Calculated properties

According to CCSD(T)//ωB97X-D3(BJ), the gas-phase dissociative ionization e⁻ + YCl2(NEtMe) → YCl2⁺ + NEtMe + 2 e⁻ (remark: not checked against measurements) has a 0 K thermochemical limit for the reaction of 10.53 eV.
At the PBE0-D3(BJ)//ωB97X-D3(BJ) level, the gas-phase ion-pair formation e⁻ + SiF2(NMe2) → SiF2⁻ + NMe2⁺ (rearranged) + e⁻ (remark: not checked against measurements) shows a 0 K thermochemical limit for the reaction of 7.55 eV.